Calculated properties

SbAsFeGaO6 (R3, rhombohedral), superlattice period 1 + 1 by PBE+rVV10L+U (remark: not the ground state) => magnetic moment 0.50 μB/atom
AlGa3N2Sb2 (Cm, monoclinic) by r²SCAN => near-Fermi-level density of states (DOS, window half-width ≈ 0.4 eV) 0.192 states/eV per atom
Heusler SnAg2Li by WC => near-Fermi-level density of states (DOS, window half-width ≈ 0.4 eV) 0.227 states/eV per atom
SnSSe, two-dimensional crystal, bilayer, 0° twist, S atop Se by r²SCAN+D3(BJ) => calculated smallest valence-to-conduction band gap at the same k-point 1.431 eV
Sn2PbCaF4I4 (P4mm, tetragonal), superlattice period 2 + 2 by DFT-LDA (remark: doubtful: it includes the strain energy of another functional's geometry) => formation enthalpy -2.01 eV per atom
TaLiS3 (R3c, rhombohedral) by GGA-PBEsol => orientationally averaged effective hole mass (harmonic average) 0.554 mₑ
Zn2PBr, two-dimensional crystal, two monolayers stacked with a 180° twist, bromine above zinc by PBE+D3(BJ) => interlayer binding energy of the bilayer 0.287 J/m^2
GaAlP2 (P-4m2, tetragonal), superlattice period 1 + 1 by PBEsol+D3(BJ) => effective mass of electrons 0.40 mₑ
Co4AgAuZn2 (P21/m), 2 + 2 superlattice by PET-OMat-S (machine-learned potential) => V/N 13.5 Å³ per atom
Bi2Te3, sheet, two layers, parallel, Te over Bi by HSE => calculated band-gap energy 1.04 eV
TaVNb2As2P2 (Pmn21), 2 + 2 superlattice by GGA-PBEsol => V/N 15.7 Å³ per atom
BaSrCl4 (Pmmn), 2 + 2 superlattice by GGA-PBE (remark: doubtful) => orientationally averaged effective hole mass (harmonic average) 1.242 mₑ
NiCoGeSi (Pmm2, orthorhombic) by SCAN => V/N 11.7 Å³ per atom
Au2PtPd (P-6m2, hexagonal), superlattice period 2 + 2 by AM05 => near-Fermi-level density of states (DOS, window half-width ≈ 0.4 eV) 0.606 states/eV per atom
Ga2In2Sb3P (Cmm2, orthorhombic), superlattice period 1 + 1 by GGA-PBEsol => near-Fermi-level density of states (DOS, window half-width ≈ 0.4 eV) 0.057 states/eV per atom
SnGe3Te2Se2 (Pm, monoclinic) by DFT-LDA => orientationally averaged effective hole mass (harmonic average) 0.422 mₑ
anti-Ruddlesden-Popper Ca4P2O by revPBE => effective mass of electrons 0.30 mₑ
molybdenum disulphide, two-dimensional crystal, parallel-stacked bilayer with S in the hollow position by LAK (remark: doubtful) => conduction band minimum below the vacuum level 4.23 eV
MnBi2Te4, sheet, two layers, turned 180°, Te over Te by PBE+rVV10L+U => largest local spin magnetic moment μ_spin 4.492 Bohr magnetons
Pt2GeSi (Pmn2_1, orthorhombic) by GGA-PBE => lattice parameter a 3.665 angstrom, unit-cell edge length b 5.804 angstrom, cell length c 6.059 angstrom, ρ 12.65 g/cc, average nearest-neighbor distance 2.480 angstrom, average distance from Pt to its 10 nearest neighbors 2.738 angstrom
lead(II) bromide, two-dimensional crystal by r²SCAN+rVV10 (remark: doubtful: it includes the strain energy of another functional's geometry) => formation enthalpy -1.18 eV per atom
Ru4NbTaTi2 (P4/mmm, tetragonal), superlattice period 1 + 1 by r²SCAN => near-Fermi-level density of states (DOS, window half-width ≈ 0.4 eV) 0.628 states/eV per atom
CdMg3Se4 (Cm) by TPSS => effective mass of electrons 0.18 mₑ
boron nitride, two-dimensional crystal, bilayer, 0° twist, N atop B by rev-vdW-DF2 => interlayer binding energy of the bilayer 0.323 J/m^2
Y2AlN3 (P-3m1) by GGA-PBE => formation enthalpy -1.36 eV per atom
Cu2NiCoTi4 (P4mm, tetragonal), superlattice period 1 + 1 by PET-OMat-S (machine-learned potential) => V/N 13.9 Å³ per atom
ScSbSeTe2, two-dimensional crystal, parallel-stacked bilayer, Te on top of Te by vdW-DF2 (remark: doubtful: the smearing may have much effect on the result) => ionisation energy 5.88 eV
germanium carbide, two-dimensional crystal by rev-vdW-DF2 => formation enthalpy 0.94 eV per atom
NiClBr, two-dimensional crystal by HSE => magnetic moment 0.67 μB/atom
Nb6InPt (Pm-3), 1 + 1 superlattice by SevenNet-l3i5 (machine-learned potential) => formation enthalpy -0.19 eV per atom
PtPdGe2 (P2_1/c, monoclinic), superlattice period 2 + 2 by GGA-PBE => average distance from Pd to its 10 nearest neighbors 2.767 angstrom, average distance from Pt to its 10 nearest neighbors 2.770 angstrom
Co4Pd (C2/m, monoclinic) by GGA-PBEsol => magnetic moment 1.41 μB/atom